Calculations on Ta₃Mn₃Ir₃AlTl₂ (Imm2) with DFT-PBEsol yield a cell volume per atom of 15.0 Å³/atom.